Calculated properties

compound, system, theory, remark, harmonic wavenumber [cm-1]
"SiO₂(101) (α-cristobalite, 4.9 single silanols/nm²)", "band of the torsion of OH bonded to Hf (the lower in wavenumber of 2 such; one mode per cell) at the reacting site after the step O-Hf(C5H5)(NMe2)(OH)* + H2O → O-Hf(C5H5)(OH)2* + HNMe2 (earlier: HfCp(NMe2)3 binds at O-H and loses NMe2 as HNMe2, then H2O replaces the grafted group's NMe2 with OH, releasing HNMe2), 1.6 nm² cell", PBEsol, "such values missed their lab check in r2SCAN+rVV10; the product may have lower forms; less sure, as it couples to atoms that were held", 517